First-principles data

YMoS3 (R-3)
functional: r²SCAN
volumetric mass density: 3.67 g cm⁻³
energy relative to competing phases: 301 meV atom⁻¹
E_coh per atom: 5.06 eV atom⁻¹

tetragonal Os2SmSi2 (001) (I4/mmm, No. 139)
functional: r²SCAN
surface energy σ: 1.64 J/m2

orthorhombic CsAsS6 (Pmn2_1, No. 31)
functional: r²SCAN+rVV10
volumetric mass density: 2.90 g cm⁻³
E_coh per atom: 3.17 eV atom⁻¹

rhombohedral Si4BC4P (R3m, No. 160)
functional: GW (G0W0@r²SCAN)
calculated electronic band gap: 1.16 eV

cubic Zn3Cu16Zr5 (P-43m, No. 215)
functional: r²SCAN
ΔH_f: -0.14 eV atom⁻¹

hexagonal RuCuBa2O6 (P6_3/mmc, No. 194)
functional: r²SCAN
volumetric mass density: 6.68 g cm⁻³
E_coh per atom: 5.02 eV atom⁻¹

SiB6 (R-3m)
functional: r²SCAN
calculated smallest direct gap: 1.52 eV
experimental value: SiB6 (Pnnm): band gap 0.5 eV (approximate)

cubic TaSc3C3 (I4_132, No. 214)
functional: r²SCAN+rVV10
K_0: 153 GPa

monoclinic Ti2B2O7 (100) (C2/c, No. 15)
functional: r²SCAN
surface energy σ: 0.63 J/m2

orthorhombic InCsSe (Cmcm, No. 63)
functional: r²SCAN
magnetic moment: 0.00 μB per atom

hexagonal SnCu3 (10-10) (P6_3/mmc, No. 194)
functional: r²SCAN
WF: 4.48 eV

orthorhombic TaAlRbO3F3 (Ima2, No. 46)
functional: HSE06
calculated electronic band gap: 6.54 eV

stannite CdCu2SiTe4
functional: HSEsol
calculated electronic band gap: 1.32 eV

B4As3P (Pmn21), interstitial H
functional: the study of a defect (r²SCAN, against HSE06's band edges)
ΔH_f of the defect at E_F = E_VBM + E_g/2 in its most favorable growth limit: 2.92 eV

triclinic ordered NiGe0.125Si0.875 (P-1, No. 2)
functional: r²SCAN
V/N: 12.1 Å^3/atom

CsPrS2 (P63/mmc)
functional: HSEsol
ΔH_f: -2.03 eV atom⁻¹

rhombohedral Hf2LuCsO6 (R-3, No. 148)
functional: r²SCAN
ΔH_f: -3.43 eV atom⁻¹

TiSi7C8 (F-43m)
functional: r²SCAN+rVV10
shear modulus G: 159 GPa
Young's modulus: 383 GPa

NiTiO3 (R3c), (01-15) surface
functional: r²SCAN+U
surface energy σ: 1.59 J/m2

hexagonal Nb4HoSe8 (P6_3/mmc, No. 194)
functional: r²SCAN+rVV10
shear modulus G: 43 GPa
Young's modulus: 107 GPa

orthorhombic ThAlNaO4 (Pnma, No. 62), F-for-O substitution (F_O)
functional: the study of a defect in HSE06 (on r²SCAN's structures)
HSE06 dopant donor ionization energy E_C − E_D: 0.57 eV
HSE06 defect acceptor level above the VBM: 4.67 eV
HSE06 ionization energy of the deepest defect level, measured from the nearer band edge: 0.57 eV

Zr2CoRu (Fm-3m)
functional: r²SCAN
magnetic moment: 0.27 μB per atom

orthorhombic PdLa2 (Pnma, No. 62)
functional: r²SCAN
magnetic moment: 0.00 μB per atom

Sr10PbBi4HfO24 (P-1)
functional: r²SCAN
V/N: 15.1 Å^3/atom

orthorhombic ordered ZrFeGe0.5Si0.5 (Pmn2_1, No. 31)
functional: r²SCAN
mean formation energy of a set of vacancies: 2.34 eV

BeCdSi2As4 (I-4)
functional: r²SCAN
V/N: 21.4 Å^3/atom

hexagonal Nb2TiB6 (P6/mmm, No. 191)
functional: r²SCAN
shear modulus G: 236 GPa
Young's modulus: 554 GPa

monoclinic K2NiC4N4 (P2_1/c, No. 14)
functional: r²SCANh
calculated smallest direct gap: 4.36 eV
volumetric mass density: 1.87 g cm⁻³
energy relative to competing phases: 88 meV atom⁻¹
experimental value: density 1.875 g/cm³

6H-silicon carbide (P6_3mc, No. 186), B-for-C substitution (B_C)
functional: the study of a defect (r²SCAN+rVV10, along one configuration coordinate)
RT width of the acceptor PL band: 0.42 eV
Huang–Rhys parameter S of the defect center: 3.7

rhombohedral TlO2H (01-12) (R3m, No. 160)
functional: r²SCAN+rVV10
remark: may be polar
surface energy σ: 0.77 J/m2

triclinic Pt4Pa3Y (P-1, No. 2)
functional: r²SCAN
ΔH_f: -1.09 eV atom⁻¹

Ca3MoO6 (R-3c)
functional: r²SCAN
volumetric mass density: 3.85 g cm⁻³
energy relative to competing phases: 50 meV atom⁻¹
E_coh per atom: 5.78 eV atom⁻¹